DFT results

Fe2ZrSi2 [I4/mmm], (100) surface, 7.6 Å film by DFT-PBE (remark: doubtful) → density of states within about 0.2 eV of the Fermi level 0.916 states/eV per atom
Ta (tantalum), slab model of the (110) surface, t ≈ 14 Å, outermost Ta atoms replaced with Ti by DFT-r2SCAN → density of states within about 0.2 eV of the Fermi level 1.194 states/eV per atom, spin polarisation near the Fermi level 15.64 %, largest spin moment on one atom 1.104 μB
B2 CoAl [Pm-3m] by DFT-r2SCAN → density of states within about 0.2 eV of the Fermi level 0.359 states/eV per atom, mean Fermi velocity 3.266 10⁵ m/s
PtGe2 (platinum digermanide), slab model of the (010) surface, t ≈ 12 Å, outermost Ge atoms replaced with Al by DFT-PBEsol → density of states within about 0.2 eV of the Fermi level 0.488 states/eV per atom